Calculated properties

formula, system, method, substitution energy [eV]
CsCl-type PdIn, "molybdenum incorporated on the indium sublattice (Mo_{In}), 1 of 16 replaced", MACE-MPA-0 (machine-learned potential), 2.35